crystal	case	theory	remark	result
clean (100) surface of copper	reaction C4H9S* → C4H9* + S* at a full inhibitor layer of butanethiol (bound by BuSH → C4H9S* + ½ H2; 5.9 per nm²), 1.01 nm² supercell	transition-state theory on optB88-vdW//r²SCAN+rVV10	r2SCAN+rVV10 missed its lab check on layers' densities and losses; with estimated vibrations	Arrhenius activation energy of the forward reaction (250 °C) 0.86 eV; log10 of the rate constant of the forward reaction in s⁻¹ (250 °C) 5.2; log10 of the forward rate per site in s⁻¹, ignoring the reverse reaction (250 °C) 5.2
a-HfO₂ slab with 6.7 surface OH per nm²	reaction C2H6ClOSi* + H* → C2H7ClOSi at a full inhibitor layer of dichlorodimethylsilane (bound by SiMe2Cl2 + H* → SiC2H6Cl* + HCl; 3.3 per nm²), 1.19 nm² supercell	transition-state theory on r²SCAN+rVV10	this method missed its lab check on layers' densities and losses; one patch of a glass that a learned potential made; the saddle may be that of another motion	Arrhenius activation energy of the forward reaction (250 °C) 0.79 eV; log10 of the prefactor of the forward reaction in s⁻¹ (250 °C) 13.9; log10 of the rate constant of the forward reaction in s⁻¹ (250 °C) 6.3; log10 of the reverse rate constant in s⁻¹ (250 °C) 11.4
clean (111) surface of platinum	reaction C6H15O3Si* → C6H14O3Si + H* at a full inhibitor layer of trimethoxy(propyl)silane (bound by Si(nPr)(OMe)3 → SiC6H15O3* + ½ H2; 1.8 per nm²), 1.67 nm² supercell	transition-state theory on r²SCAN+rVV10	this method missed its lab check on layers' densities and losses	Arrhenius activation energy of the forward reaction (250 °C) 0.71 eV; log10 of the prefactor of the forward reaction in s⁻¹ (250 °C) 13.9; log10 of the rate constant of the forward reaction in s⁻¹ (250 °C) 7.1; log10 of the reverse rate constant in s⁻¹ (250 °C) 9.0; Arrhenius activation energy of desorption of the gaseous product (250 °C) 1.62 eV; log10 of the prefactor of desorption of the gaseous product in s⁻¹ (250 °C) 20.5
hydroxylated (0001) face of hexagonal La₂O₃ at an areal OH density of 10.0 nm⁻²	reaction C4H9S* + H* → BuSH at a full inhibitor layer of butanethiol (bound by BuSH + OH* → C4H9S* + H2O; 5.8 per nm²), 1.20 nm² supercell	transition-state theory on ωB97M-V//r²SCAN+rVV10	r2SCAN+rVV10 missed its lab check on layers' densities and losses; the slab has a lower form; the surface has many forms, and lower ones may exist	Arrhenius activation energy of the forward reaction (250 °C) 0.87 eV; log10 of the rate constant of the forward reaction in s⁻¹ (250 °C) 4.5; log10 of the reverse rate constant in s⁻¹ (250 °C) 11.0; Arrhenius activation energy of desorption of the gaseous product (250 °C) 0.96 eV; log10 of the rate constant of desorption of the gaseous product in s⁻¹ (250 °C) 8.6
bare Ir(111)	reaction C4H9S* → C4H8 + SH* at a full inhibitor layer of butanethiol (bound by BuSH → C4H9S* + ½ H2; 5.7 per nm²), 1.59 nm² cell	transition-state theory on r²SCAN+rVV10	this method missed its lab check on layers' densities and losses; a structure isn't fully relaxed; with estimated vibrations	Arrhenius activation energy of the forward reaction (250 °C) 1.51 eV; log10 of the prefactor of the forward reaction in s⁻¹ (250 °C) 13.2; log10 of the rate constant of the forward reaction in s⁻¹ (250 °C) -1.4; log10 of the reverse rate constant in s⁻¹ (250 °C) 7.1
clean (100) surface of TiN	reaction SiC3H9* + Cl* → SiC2H6Cl* + CH3* at a full inhibitor layer of chlorotrimethylsilane (bound by SiMe3Cl → SiC3H9* + Cl*; 2.2 per nm²), 1.78 nm² supercell	transition-state theory on optB88-vdW//r²SCAN+rVV10	r2SCAN+rVV10 missed its lab check on layers' densities and losses; with estimated vibrations	Arrhenius activation energy of the forward reaction (250 °C) 0.92 eV; log10 of the rate constant of the forward reaction in s⁻¹ (250 °C) 4.6; log10 of the forward rate per site in s⁻¹, ignoring the reverse reaction (250 °C) 4.6
clean (0001) surface of ruthenium	reaction C7H18NSi* → CH2* + C6H16NSi* at a full inhibitor layer of (diethylamino)trimethylsilane (bound by SiMe3(NEt2) → SiC7H18N* + ½ H2; 1.9 per nm²), 1.57 nm² supercell	transition-state theory on r²SCAN+rVV10	this method missed its lab check on layers' densities and losses; with estimated vibrations	Arrhenius activation energy of the forward reaction (250 °C) 0.24 eV; log10 of the prefactor of the forward reaction in s⁻¹ (250 °C) 12.9; log10 of the rate constant of the forward reaction in s⁻¹ (250 °C) 10.6; log10 of the forward rate per site in s⁻¹, ignoring the reverse reaction (250 °C) 10.6
amorphous WO₃ surface bearing 4.1 OH groups per square nanometer, a model of the native oxide on W metal	reaction C4H10O3P* + H* → BuPO3H2 at a full inhibitor layer of butylphosphonic acid (bound by BuPO3H2 + OH* → PC4H10O3* + H2O; 1.4 per nm²), 1.46 nm² supercell	transition-state theory on ωB97M-V//r²SCAN+rVV10	r2SCAN+rVV10 missed its lab check on layers' densities and losses; one patch of a glass that a learned potential made; the reference surface relaxed to a lower form	Arrhenius activation energy of the forward reaction (250 °C) 0.14 eV; log10 of the rate constant of the forward reaction in s⁻¹ (250 °C) 11.6; log10 of the reverse rate constant in s⁻¹ (250 °C) 12.9; Arrhenius activation energy of desorption of the gaseous product (250 °C) 2.44 eV; log10 of the rate constant of desorption of the gaseous product in s⁻¹ (250 °C) -2.4
clean (111) surface of rhodium	reaction C4H9S* → C4H8 + SH* at a full inhibitor layer of butanethiol (bound by BuSH → C4H9S* + ½ H2; 7.0 per nm²), 0.99 nm² supercell	transition-state theory on rev-vdW-DF2//r²SCAN+rVV10	r2SCAN+rVV10 missed its lab check on layers' densities and losses; a higher saddle may lie on the way; a lower path may exist; its electronic state is in doubt; r2SCAN+rVV10's magnetism here may be an artefact; with estimated vibrations	Arrhenius activation energy of the forward reaction (250 °C) 2.20 eV; log10 of the rate constant of the forward reaction in s⁻¹ (250 °C) -8.5; log10 of the reverse rate constant in s⁻¹ (250 °C) -2.1
clean (110) surface of tungsten	reaction C7H18NO2Si* → C3H8N* + C4H10O2Si* at a full inhibitor layer of (3-aminopropyl)triethoxysilane (bound by APTES → SiC7H18NO2* + C2H5O*; 1.3 per nm²), 1.48 nm² supercell	transition-state theory on rev-vdW-DF2//r²SCAN+rVV10	r2SCAN+rVV10 missed its lab check on layers' densities and losses; with estimated vibrations	Arrhenius activation energy of the forward reaction (250 °C) 0.71 eV; log10 of the rate constant of the forward reaction in s⁻¹ (250 °C) 6.3; log10 of the forward rate per site in s⁻¹, ignoring the reverse reaction (250 °C) 6.3
clean (110) surface of molybdenum	reaction C5H14NSi* → CH2* + C4H12NSi* at a full inhibitor layer of (dimethylamino)trimethylsilane (bound by SiMe3(NMe2) → SiC5H14N* + ½ H2; 2.0 per nm²), 1.54 nm² supercell	transition-state theory on r²SCAN+rVV10	this method missed its lab check on layers' densities and losses; with estimated vibrations	Arrhenius activation energy of the forward reaction (250 °C) 0.26 eV; log10 of the prefactor of the forward reaction in s⁻¹ (250 °C) 12.5; log10 of the rate constant of the forward reaction in s⁻¹ (250 °C) 10.1; log10 of the forward rate per site in s⁻¹, ignoring the reverse reaction (250 °C) 10.1
a-Si₃N₄ with 4.3 NH₂/nm² and 4.3 NH/nm²	reaction C8H18O3P* + H* → C8H18 + HO3P* at a full inhibitor layer of octylphosphonic acid (bound by OctPO3H2 + NH2* → PC8H18O3* + NH3; 4.3 per nm²), 1.16 nm² supercell	transition-state theory on optB88-vdW//r²SCAN+rVV10	r2SCAN+rVV10 missed its lab check on layers' densities and losses; its edge-sharing tetrahedra may be unusually reactive; one patch of a glass that a learned potential made; the slab has a lower form	Arrhenius activation energy of the forward reaction (250 °C) 2.65 eV; log10 of the rate constant of the forward reaction in s⁻¹ (250 °C) -11.9
a-Al₂O₃ slab with 7.2 surface OH per nm²	reaction C8H11O3Si* + H* → C8H12O3Si at a full inhibitor layer of trimethoxy(phenyl)silane (bound by SiPh(OMe)3 + H* → SiC8H11O2* + CH4O; 1.8 per nm²), 1.11 nm² supercell	transition-state theory on optB88-vdW//r²SCAN+rVV10	r2SCAN+rVV10 missed its lab check on layers' densities and losses; one patch of a glass that a learned potential made; the slab has a lower form	Arrhenius activation energy of the forward reaction (250 °C) 0.49 eV; log10 of the rate constant of the forward reaction in s⁻¹ (250 °C) 8.2; log10 of the reverse rate constant in s⁻¹ (250 °C) 12.7; Arrhenius activation energy of desorption of the gaseous product (250 °C) 1.54 eV; log10 of the rate constant of desorption of the gaseous product in s⁻¹ (250 °C) 5.3
bare C54-TiSi₂(001) slab	reaction C3H9Si* → CH3* + C2H6Si* at a full inhibitor layer of (dimethylamino)trimethylsilane (bound by SiMe3(NMe2) → SiC3H9* + C2H6N*; 1.3 per nm²), 1.57 nm² supercell	transition-state theory on r²SCAN+rVV10	this method missed its lab check on layers' densities and losses; the slab has a lower form; with estimated vibrations	Arrhenius activation energy of the forward reaction (250 °C) 1.05 eV; log10 of the prefactor of the forward reaction in s⁻¹ (250 °C) 13.6; log10 of the rate constant of the forward reaction in s⁻¹ (250 °C) 3.4; log10 of the forward rate per site in s⁻¹, ignoring the reverse reaction (250 °C) 3.4
wurtzite CoO(0001) with 5.7 bridging OH per nm² (a model of cobalt's native oxide)	reaction C4H9S* → C4H8 + SH* at a full inhibitor layer of butanethiol (bound by BuSH + OH* → C4H9S* + H2O; 5.7 per nm²), 1.40 nm² cell	transition-state theory on HSE06-D3(BJ)//r²SCAN+rVV10	r2SCAN+rVV10 missed its lab check on layers' densities and losses; a lower path may exist; a structure isn't fully relaxed	Arrhenius activation energy of the forward reaction (250 °C) 2.42 eV; log10 of the rate constant of the forward reaction in s⁻¹ (250 °C) -9.6; log10 of the reverse rate constant in s⁻¹ (250 °C) -3.0
unpassivated (111)-oriented CoSi₂ with a terminal Si-Co-Si trilayer	reaction C4H9S* → C4H9* + S* at a full inhibitor layer of butanethiol (bound by BuSH → C4H9S* + H*; 3.6 per nm²), 1.10 nm² supercell	transition-state theory on rev-vdW-DF2//r²SCAN+rVV10	r2SCAN+rVV10 missed its lab check on layers' densities and losses; with estimated vibrations	Arrhenius activation energy of the forward reaction (250 °C) 1.36 eV; log10 of the rate constant of the forward reaction in s⁻¹ (250 °C) 0.5
a-SiO₂ slab with 4.1 surface OH per nm²	reaction C7H5O2* + H* → PhCOOH at a full inhibitor layer of benzoic acid (bound by PhCOOH + OH* → C7H5O2* + H2O; 3.4 per nm²), 1.45 nm² supercell	transition-state theory on HSE06-D3(BJ)//r²SCAN+rVV10	r2SCAN+rVV10 missed its lab check on layers' densities and losses; an unconfirmed saddle; one patch of a glass that a learned potential made; the slab has a lower form; with estimated vibrations	Arrhenius activation energy of the forward reaction (250 °C) 1.02 eV; log10 of the rate constant of the forward reaction in s⁻¹ (250 °C) 3.6; log10 of the reverse rate constant in s⁻¹ (250 °C) 11.7